Simulation summary

* amorphous HfO2 with 6.7 OH per nm², reaction O-H* + Y(MeCp)3 → O-Y(MeCp)2* + MeCpH (Y(MeCp)3 = tris(methylcyclopentadienyl)yttrium) at a full inhibitor layer of butanethiol (bound by BuSH + OH* → C4H9S* + H2O; 3.3 per nm²), less one molecule per cell,, 1.19 nm² cell: r2SCAN+rVV10 (remark: an unconfirmed saddle; one patch of a glass that a learned potential made) transition-state H–C distance (reacting atoms) 1.31 Å, transition-state Y–O distance (reacting atoms) 2.20 Å, transition-state O–H distance (reacting atoms) 1.37 Å, TS Y–C distance (reacting, shortest of 5) 2.82 Å, TS Y–C distance (reacting, longest of 5) 3.19 Å
* Ru(0001), with a quarter layer of O in hcp hollows (2×2), reaction [C6H6N]H* + Ru(EtCp)2 → [C6H6N]Ru(EtCp)* + EtCpH (Ru(EtCp)2 = bis(ethylcyclopentadienyl)ruthenium) at a full inhibitor layer of aniline (bound by aniline → C6H6N* + ½ H2; 4.0 per nm²), less one molecule per cell,, 1.76 nm² cell: r2SCAN+rVV10 transition-state H–C distance (reacting atoms) 1.35 Å, transition-state Ru–N distance (reacting atoms) 2.12 Å, transition-state N–H distance (reacting atoms) 1.35 Å, TS Ru–C distance (reacting, shortest of 5) 2.14 Å, TS Ru–C distance (reacting, longest of 5) 3.10 Å
* a-Al<sub>2</sub>O<sub>3</sub> (7.2 OH/nm²), reaction [C6H5N]H* + InCp → [C6H5N]In* + CpH (InCp = (cyclopentadienyl)indium) at a full inhibitor layer of aniline (bound by aniline + OH* → C6H6N* + H2O; 4.5 per nm²), less one molecule per cell,, 1.11 nm² cell: r2SCAN+rVV10 (remark: one patch of a glass that a learned potential made; the slab has a lower form) transition-state H–C distance (reacting atoms) 1.32 Å, transition-state In–N distance (reacting atoms) 2.37 Å, transition-state N–H distance (reacting atoms) 1.52 Å, TS In–C distance (reacting, shortest of 5) 2.70 Å, TS In–C distance (reacting, longest of 5) 3.63 Å
* dimerized Si(100)-(2×1) slab bearing one NH<sub>2</sub> per dimer along one side of the row and one H per dimer along the other, reaction Si-H* + Ru(EtCp)2 → Si-Ru(EtCp)* + EtCpH (Ru(EtCp)2 = bis(ethylcyclopentadienyl)ruthenium) at a full inhibitor layer of butanethiol (bound by BuSH + NH2* → C4H9S* + NH3; 3.4 per nm²), 1.18 nm² cell: r2SCAN+rVV10 transition-state H–C distance (reacting atoms) 1.55 Å, transition-state Ru–Si distance (reacting atoms) 2.42 Å, transition-state Si–H distance (reacting atoms) 2.73 Å, TS Ru–C distance (reacting, shortest of 5) 2.25 Å, TS Ru–C distance (reacting, longest of 5) 3.63 Å